First-principles data

Compound, Case, Method, Remark, Result
"model native oxide of Mo: a-MoO₃, 4.1 OH nm⁻²", "reaction Mo(MeCp)(CO)2(NO) → Mo(MeCp)(CO)(NO)* + CO (Mo(MeCp)(CO)2(NO) = dicarbonyl(methylcyclopentadienyl)(nitrosyl)molybdenum), 1.46 nm² cell", r2SCAN+rVV10, not checked against measurements; one patch of a glass that a learned potential made; other bonds change too, "reaction energy to the fully separated products, referenced to the separated reactants -0.07 eV"
bare (100) face of TiN, "reaction Ru(EtCp)2 → C14H17Ru* + H* (by C-H scission, on the surface's metal atoms; Ru(EtCp)2 = bis(ethylcyclopentadienyl)ruthenium) at a full inhibitor layer of benzaldehyde (bound by benzaldehyde → benzaldehyde*; 2.2 per nm²), less one molecule per cell,, 1.78 nm² cell", optB88-vdW//r2SCAN+rVV10, not checked against measurements; its electronic state is in doubt; other bonds change too, energy of the adsorbed products relative to the separated reactants -0.64 eV
bare W(110), "reaction Mo(cht)(CO)3 → Mo(cht)(CO)2* + CO* (Mo(cht)(CO)3 = tricarbonyl(cycloheptatriene)molybdenum) at a full inhibitor layer of ethanol (bound by EtOH → C2H5O* + ½ H2; 6.7 per nm²), 1.48 nm² cell", optB88-vdW//r2SCAN+rVV10, "not checked against measurements; a spectator ligand has slipped on or left its metal; other bonds change too; the inhibitors move aside, over an unknown barrier", energy of the adsorbed products relative to the separated reactants 0.72 eV
(0001) face of ruthenium with atomic oxygen adsorbed in one of every four hcp hollows (2×2 periodicity), "reaction MoO2Cl2 → MoO2Cl* + Cl* at a full inhibitor layer of (dimethylamino)trimethylsilane (bound by SiMe3(NMe2) → SiC3H9* + C2H6N*; 1.1 per nm²), less one molecule per cell,, 1.76 nm² cell", r2SCAN+rVV10, not checked against measurements, energy of the adsorbed products relative to the separated reactants -3.46 eV
"bare cubic TaN(100), distorted", "reaction MoO2Cl2 → MoO2Cl* + Cl* at a full inhibitor layer of bis(dimethylamino)dimethylsilane (bound by SiMe2(NMe2)2 → SiC4H12N* + C2H6N*; 1.3 per nm²), less one molecule per cell,, 1.54 nm² cell", r2SCAN+rVV10, not checked against measurements; its electronic state is in doubt; other bonds change too; the ideal slab's distortion is peculiar to this cell, energy of the adsorbed products relative to the separated reactants -7.46 eV
Cu2O(100) with 5.6 bridging OH per nm² (a model of copper's native oxide), "reaction O-H* + MoO2(acac)2 → O-MoO2(acac)* + Hacac (MoO2(acac)2 = bis(acetylacetonato)dioxomolybdenum), 1.43 nm² cell", optB88-vdW//r2SCAN+rVV10, not checked against measurements; a structure isn't fully relaxed, energy of the adsorbed products relative to the separated reactants -1.22 eV; by-product desorption energy 0.48 eV
pristine Rh(111), "reaction SiMe3(NMe2) → C5H14NSi* + H* (by C-H scission; SiMe3(NMe2) = (dimethylamino)trimethylsilane), 0.99 nm² cell", r2SCAN+rVV10, not checked against measurements; r2SCAN+rVV10's magnetism here may be an artefact, "ΔE_rxn (separated reactants → adsorbed products, surface annealed) -1.95 eV"
amorphous HfO2 with 6.7 OH per nm², "reaction Ge2H6 → Ge2H5* + H* (with the H going to the surface's O), 1.19 nm² cell", ωB97M-V//r2SCAN+rVV10, not checked against measurements; one patch of a glass that a learned potential made; other bonds change too, "ΔE_rxn (separated reactants → adsorbed products, surface annealed) -0.28 eV"
"OH-terminated disordered RuO₂ layer on Ru(0001) at 3.8 OH/nm², modelling native ruthenium oxide", "reaction O-H* + Hf(NMe2)4 → O-Hf(NMe2)3* + HNMe2 (Hf(NMe2)4 = tetrakis(dimethylamido)hafnium) at a full inhibitor layer of 3-hexyne (bound by hexyne → C6H10*; 0.6 per nm²), 1.57 nm² cell", r2SCAN+rVV10, not checked against measurements; one patch of a glass that a learned potential made, energy of the adsorbed products relative to the separated reactants -3.52 eV
pristine Cu(111), "reaction Ru(tmm)(CO)3 → Ru(tmm)(CO)2* + CO* (Ru(tmm)(CO)3 = tricarbonyl(trimethylenemethane)ruthenium) at a full inhibitor layer of HCOOH (bound by HCOOH → CHO2* + ½ H2; 6.7 per nm²), less one molecule per cell,, 1.48 nm² cell", rev-vdW-DF2//r2SCAN+rVV10, "not checked against measurements; the inhibitors move aside, over an unknown barrier", energy of the adsorbed products relative to the separated reactants 0.23 eV
bare Mo(110), "reaction AlCl3 → AlCl* + Cl* + Cl* at a full inhibitor layer of (dimethylamino)trimethylsilane (bound by SiMe3(NMe2) → SiC5H14N* + ½ H2; 2.0 per nm²), 1.54 nm² cell", optB88-vdW//r2SCAN+rVV10, "not checked against measurements; the inhibitors move aside, over an unknown barrier", energy of the adsorbed products relative to the separated reactants -2.42 eV
pristine Co(0001), "reaction [C4H7O]* + MoCl5 → Cl* + [C4H7O]MoCl4* at a full inhibitor layer of butanal (bound by butanal → C4H7O* + ½ H2; 6.1 per nm²), less one molecule per cell,, 1.47 nm² cell", optB88-vdW//r2SCAN+rVV10, not checked against measurements; the reference layer relaxed to a lower form, energy of the adsorbed products relative to the separated reactants -1.26 eV
wurtzite CoO(0001) with 5.7 bridging OH per nm² (a model of cobalt's native oxide), "reaction MoCl5 → MoCl4* + Cl* at a full inhibitor layer of 3-hexyne (bound by hexyne + H* → C6H11*; 2.8 per nm²), 1.40 nm² cell", optB88-vdW//r2SCAN+rVV10, not checked against measurements; its electronic state is in doubt; this method nearly closes the oxide's gap, energy of the adsorbed products relative to the separated reactants -0.77 eV
(101)-oriented α-cristobalite SiO₂ capped with 4.9 Cl atoms per nm² of surface, "reaction Cl* + MoOCl4 → MoOCl5* (bound by one of its O in the place of that Cl), 1.63 nm² cell", rev-vdW-DF2//r2SCAN+rVV10, not checked against measurements, energy of the adsorbed products relative to the separated reactants -0.15 eV
a-WO₃ surface (4.1 OH nm⁻²) representing the native oxide of tungsten, "reaction C2H5O* + H2O → EtOH + OH* at a full inhibitor layer of ethanol (bound by EtOH + OH* → C2H5O* + H2O; 3.4 per nm²), 1.46 nm² cell", optB88-vdW//r2SCAN+rVV10, r2SCAN+rVV10 missed its lab check on layers' densities and losses; one patch of a glass that a learned potential made, "energy of the adsorbed products relative to the separated reactants 0.25 eV; reaction energy to the fully separated products, referenced to the separated reactants 0.44 eV; ΔE_r for non-interacting reactants going to non-interacting products, with the surface annealed 0.22 eV; by-product desorption energy 0.19 eV"
pristine Pt(111), "reaction Ru(acac)2(CO)2 → Ru(acac)2(CO)* + CO* (Ru(acac)2(CO)2 = bis(acetylacetonato)dicarbonylruthenium), 1.67 nm² cell", optB88-vdW//r2SCAN+rVV10, not checked against measurements; its electronic state is in doubt, energy of the adsorbed products relative to the separated reactants -2.67 eV
β-Si3N4(0001) with 6.0 OH and 6.0 NH per nm², "reaction O-H* + Ru(C6H6)(chd) → O-Ru(chd)(C6H6·H)* (Ru(C6H6)(chd) = (benzene)(1,3-cyclohexadiene)ruthenium), 1.50 nm² cell", optB88-vdW//r2SCAN+rVV10, not checked against measurements; the slab has a lower form, energy of the adsorbed products relative to the separated reactants 0.06 eV
hydroxylated m-ZrO₂(1̄11) with 4.5 × 10¹⁴ bridging OH/cm², "reaction O-H* + Ru(tmm)(CO)3 → O-Ru(CO)3(tmm·H)* (Ru(tmm)(CO)3 = tricarbonyl(trimethylenemethane)ruthenium) at a full inhibitor layer of ethanol (bound by EtOH + OH* → C2H5O* + H2O; 4.5 per nm²), less one molecule per cell,, 1.33 nm² cell", ωB97M-V//r2SCAN+rVV10, not checked against measurements; other bonds change too, energy of the adsorbed products relative to the separated reactants -0.97 eV
OH- and H-passivated Si(100)-(2×1) with one of each on every dimer and the OH groups lined up on a single side of the row, "reaction O-H* + MoCl5 → O-MoCl4* + HCl, 1.18 nm² cell", HSE06-D3(BJ)//r2SCAN+rVV10 with a CCSD(T) cluster correction, not checked against measurements; other bonds change too, "energy of the adsorbed products relative to the separated reactants -1.34 eV; reaction energy to the fully separated products, referenced to the separated reactants -1.03 eV; by-product desorption energy 0.32 eV"
Si₀.₅Ge₀.₅(100)-(2×1):Cl (1 Cl per dimer atom), "reaction Cl* + Si3H8 → SiH3* + SiH2(SiH3)Cl, 1.22 nm² cell", ωB97M-V//r2SCAN+rVV10, not checked against measurements; one random arrangement of the alloy, "energy of the adsorbed products relative to the separated reactants -1.10 eV; reaction energy to the fully separated products, referenced to the separated reactants -0.74 eV; by-product desorption energy 0.36 eV"
"bare NiSi(010) surface, indexed in Pnma with b as the shortest axis", "reaction RuCp2 → Ru(C5H5)* + C5H5* (RuCp2 = bis(cyclopentadienyl)ruthenium), 1.13 nm² cell", rev-vdW-DF2//r2SCAN+rVV10, not checked against measurements; the path was followed in a higher electronic state; the slab has a lower form, "ΔE_rxn (separated reactants → adsorbed products, surface annealed) -2.43 eV"
bare amorphous Al₂O₃ substrate, "reaction [C6H6N]* + Ru(tmm)(CO)3 → [C6H6N]Ru(tmm)(CO)2* + CO (Ru(tmm)(CO)3 = tricarbonyl(trimethylenemethane)ruthenium) at a full inhibitor layer of aniline (bound by aniline → C6H6N* + H*; 2.7 per nm²), less one molecule per cell,, 1.11 nm² cell", r2SCAN+rVV10, not checked against measurements; one patch of a glass that a learned potential made, "energy of the adsorbed products relative to the separated reactants 0.94 eV; reaction energy to the fully separated products, referenced to the separated reactants 1.32 eV"
bare (110) face of NiAl, "reaction Hf(NEtMe)4 → C12H31HfN4* + H* (by C-H scission; Hf(NEtMe)4 = tetrakis(ethylmethylamido)hafnium), 0.92 nm² cell", r2SCAN+rVV10, not checked against measurements, energy of the adsorbed products relative to the separated reactants -1.77 eV